Simulation summary

At the DD-r2SCANH level, a neutral Ru vacancy defect in glaserite-type Ru2NaRb3O8 (42-atom supercell) (remark: doubtful) shows a theoretical max. energy gap near E_F of 4.454 eV, a theoretical HOMO-LUMO energy gap ΔE_HL of 4.454 eV, a total magnetic moment per cell of 8 Bohr magnetons and a highest spin magnetic moment among all atomic sites of 1.514 Bohr magnetons.